Computed values

Compound; Symmetry; Case; Method; Remark; Semilocal ionisation energy [eV]; Semilocal electron affinity [eV]; observed
TlTc2O8; P-1; (001) surface; r²SCAN+rVV10; -; 8.40; 6.26; -
(110)-oriented Ga(SO4)F surface; #15; -; r²SCAN+rVV10; about 1.2 eV less on a face of like energy; 10.38; 5.04; -
(01-11)-oriented hexagonal lanthanum oxysulphide surface; -; -; r2SCAN; -; 5.26; 1.88; -
(001)-oriented niobium trisulphide-I surface; -; against: TiO2; r²SCAN+rVV10; -; 5.02; 4.55; -
(001)-oriented TlGaCl6 surface; #18; -; r²SCAN+rVV10; -; 8.52; 7.20; -
(10-14)-oriented calcite-type indium(III) borate surface; -; atoms: relaxed in HSE06, against: InP; r²SCAN+rVV10; -; 7.66; 4.04; -
(100)-oriented MgSc2O4 surface; #227; atoms: as cut; r²SCAN+rVV10; -; 4.82; 0.38; -
(010)-oriented monoclinic Cu2SiS3 surface; -; against: water; r²SCAN+rVV10; -; 5.37; 3.72; -
BiO(AsO4); #15; (11-2) facet; r²SCAN+rVV10; -; 7.72; 6.26; -
TlIn2Ga2O6(AsO4); #148; (0001) facet; r²SCAN+rVV10; -; 10.44; 8.83; -
(100)-oriented GeSi2O6 surface; #136; against: GaAs; r²SCAN+rVV10; about 0.8 eV less on a face of like energy; 8.74; 4.04; -
(100)-oriented defect chalcopyrite zinc indium telluride surface; -; -; r²SCAN+rVV10; -; 5.82; 4.45; -
LaTaO4 (lanthanum orthotantalate); #15; (010) facet, against: SiC; r2SCAN; -; 7.15; 2.52; -
CdTe (cadmium(II) telluride); #223; (111) facet; r²SCAN+rVV10; -; 5.27; 4.12; "CdTe (F-43m): ionisation energy 5.7 eV; CdTe (cubic, F-43m): electron affinity 4.28 eV"
HgGaS2Cl; I-4; (001) surface; r²SCAN+rVV10; -; 8.08; 6.23; -
(010)-oriented MgZnO2 surface; #26; -; r²SCAN+rVV10; -; 6.71; 4.08; -